Computed values

Calculations on Bi substituting for Nb in NbP2O7 (Pa-3) (1 in 4) with DFT-LDA (remark: doubtful) yield an electronic density of states near the Fermi level (within about 0.4 eV) of 0.248 states/eV per atom. Calculations on MnTe (Cmcm, orthorhombic) with r²SCAN yield an electronic density of states near the Fermi level (within about 0.4 eV) of 0.219 states/eV per atom and a highest spin magnetic moment among all atomic sites of 4.120 Bohr magnetons. Experiment gives MnTe (NiAs type, P63/mmc) an ordered moment of 5 μB (for Mn).